Calculated properties

HSE06 on r2SCAN geometries predicts that an O atom (bonded to 3 Ga; 3.63 Å from the defect) at interstitial H (charge +1; as a hydroxyl; nearest metals Ga at 2.4 Å, Zn at 2.6 Å, Zn at 2.6 Å, Ga at 2.6 Å and Zn at 2.7 Å) in a-GaZnO (Ga:Zn = 1:1) (remark: such values missed their lab check; a learned potential made the glass) has a quadrupole coupling C_Q of ¹⁷O of 6.58 MHz. HSE06 on r2SCAN geometries gives an O atom (bonded to 2 In, 1 Ga and 1 Zn; 3.79 Å from the defect) at interstitial H (charge +1; as a hydroxyl; nearest metals Zn at 2.4 Å, In at 2.5 Å, Zn at 2.5 Å, Ga at 2.6 Å and Zn at 2.7 Å) in a-InGaZnO (In:Ga:Zn = 3:2:1) (remark: such values missed their lab check; a learned potential made the glass) a quadrupole coupling C_Q of ¹⁷O of -3.08 MHz. LAK on r2SCAN geometries predicts that an O atom (bonded to 1 Ga and 3 Zn; 3.26 Å from the defect) at interstitial H (charge -1; as H on metal; nearest metals In at 1.8 Å, Zn at 1.9 Å, Zn at 2.5 Å, Zn at 3.0 Å and Zn at 3.0 Å) in a-InGaZnO (In:Ga:Zn = 1:3:6) (remark: such values missed their lab check; a learned potential made the glass; usually not the lowest form at this charge) has a quadrupole coupling C_Q of ¹⁷O of -1.75 MHz. LAK on r2SCAN geometries gives an O atom (bonded to 3 Ga; 3.10 Å from the defect) at an O vacancy (charge +2; the missing O was bonded to 3 Ga; nearest metals Ga at 1.9 Å, Ga at 1.9 Å, Ga at 2.0 Å, Ga at 3.1 Å and Ga at 3.2 Å) in Ga2O3 with an amorphous structure (remark: such values missed their lab check; a learned potential made the glass) a quadrupole coupling C_Q of ¹⁷O of 6.16 MHz. LAK on r2SCAN geometries gives an O atom (bonded to 1 In and 3 Zn; 2.66 Å from the defect) at interstitial H (charge +1; as a hydroxyl; nearest metals Ga at 2.4 Å, Zn at 2.5 Å, In at 2.6 Å, In at 3.1 Å and Zn at 3.1 Å) in amorphous InGaZnO4 (cooled at 3 K/ps) (remark: such values missed their lab check; a learned potential made the glass) a quadrupole coupling C_Q of ¹⁷O of 3.00 MHz. HSE06 on r2SCAN geometries gives an O atom (bonded to 1 In, 1 Ga and 1 Zn; 3.54 Å from the defect) at an O vacancy (charge +2; the missing O was bonded to 2 Ga and 1 Zn; nearest metals Zn at 2.1 Å, Ga at 2.3 Å, Ga at 2.9 Å, Ga at 3.0 Å and Zn at 3.7 Å) in amorphous In-Ga-Zn oxide (In:Ga:Zn = 1:2:1) (remark: such values missed their lab check; a learned potential made the glass) a quadrupole coupling C_Q of ¹⁷O of 5.57 MHz. DFT-r2SCAN gives an O atom (bonded to 1 In and 3 Zn; to 1 In and 2 Zn without the defect; 2.95 Å from the defect) at interstitial H (charge -1; as H on metal; nearest metals Zn at 1.7 Å, Zn at 1.7 Å, Zn at 2.6 Å, Zn at 2.7 Å and Zn at 3.0 Å) in a-InGaZnO (In:Ga:Zn = 2:1:3) (remark: such values missed their lab check; a learned potential made the glass; usually not the lowest form at this charge; includes a lasting rearrangement of the glass) a quadrupole coupling C_Q of ¹⁷O of 2.10 MHz and a field-gradient asymmetry η of 0.55. LAK on r2SCAN geometries gives an O atom (neighbours Zn at 1.90 Å (which has 4 O), In at 2.07 Å (4 O), In at 2.10 Å (6 O); 3.11 Å from the defect) at an O vacancy holding two H (charge 0; as two H on metals; the missing O was bonded to 3 In and 1 Zn; nearest metals In at 2.0 Å, In at 2.1 Å, In at 2.4 Å, Zn at 2.7 Å and In at 3.3 Å) in a-InZnO (In:Zn = 2:1) (remark: such values missed their lab check; a learned potential made the glass) a quadrupole coupling C_Q of ¹⁷O of 3.94 MHz and a field-gradient asymmetry η of 0.66. LAK on r2SCAN geometries gives an O atom (bonded to 1 In and 2 Ga at 1.86 to 2.20 Å) (the lower in coupling of 2 such) in a-InGaO (In:Ga = 1:5) (melt-quench model no. 8, without defects) (remark: such values missed their lab check; a learned potential made the glass) a quadrupole coupling C_Q of ¹⁷O of 3.20 MHz. LAK on r2SCAN geometries gives an O atom (bonded to 1 In, 1 Ga and 2 Zn at 1.86 to 2.24 Å) in amorphous In-Ga-Zn oxide (In:Ga:Zn = 5:1:6) (defect-free, quenched sample 5) (remark: such values missed their lab check; a learned potential made the glass) a quadrupole coupling C_Q of ¹⁷O of -3.69 MHz. r2SCAN with semicore states predicts that an O atom (bonded to 2 In and 2 Ga at 1.96 to 2.35 Å) in a-InGaZnO (In:Ga:Zn = 2:3:1) (melt-quench model no. 3, without defects) (remark: such values missed their lab check; a learned potential made the glass) has a quadrupole coupling C_Q of ¹⁷O of -3.79 MHz. HSE06 on r2SCAN geometries gives an O atom (bonded to 2 Ga and 1 Zn; 2.85 Å from the defect) at an O vacancy with one H 4.0 Å away (charge -1; as H on metal; the missing O was bonded to 1 Ga and 2 Zn; the metals nearest to the vacant site are Zn at 1.4 Å, Zn at 1.7 Å, Ga at 2.1 Å, Ga at 3.1 Å and Zn at 3.2 Å) in a-GaZnO (Ga:Zn = 1:2) (remark: such values missed their lab check; a learned potential made the glass; metals trap two of the electrons, and in HSE06 such forms are almost never as stable as charge +1) a quadrupole coupling C_Q of ¹⁷O of 4.48 MHz. r2SCAN with semicore states gives an O atom (bonded to 2 In and 1 Ga at 1.86 to 2.17 Å) in a-InGaZnO (In:Ga:Zn = 4:1:1) (melt-quench model no. 7, without defects) (remark: such values missed their lab check; a learned potential made the glass) a quadrupole coupling C_Q of ¹⁷O of 5.72 MHz. HSE06 on r2SCAN geometries gives an O atom (bonded to 4 In; 2.41 Å from the defect) at interstitial H (charge +1; as a hydroxyl; nearest metals Ga at 2.2 Å, Ga at 2.5 Å, In at 2.7 Å, In at 2.8 Å and Ga at 2.8 Å) in a-InGaO (In:Ga = 2:1) (remark: such values missed their lab check; a learned potential made the glass) a quadrupole coupling C_Q of ¹⁷O of 2.71 MHz. HSE06 on r2SCAN geometries gives an O atom (bonded to 2 In and 1 Ga; 4.00 Å from the defect) at an O vacancy (charge 0; the missing O was bonded to 1 In and 2 Ga; nearest metals Ga at 1.3 Å, In at 1.9 Å, Ga at 2.0 Å, Zn at 3.3 Å and Ga at 3.4 Å) in amorphous In-Ga-Zn oxide (In:Ga:Zn = 1:4:1) (remark: such values missed their lab check; a learned potential made the glass) a quadrupole coupling C_Q of ¹⁷O of 6.11 MHz. HSE06 on r2SCAN geometries gives an O atom (bonded to 1 In and 3 Zn; 2.54 Å from the defect) at an O vacancy holding one H (charge +1; as H on metal; the missing O was bonded to 1 In and 3 Zn; nearest metals Zn at 2.1 Å, Zn at 2.2 Å, Zn at 2.4 Å, In at 2.4 Å and Zn at 3.1 Å) in a-InZnO (In:Zn = 1:5) (remark: such values missed their lab check; a learned potential made the glass) a quadrupole coupling C_Q of ¹⁷O of -1.74 MHz.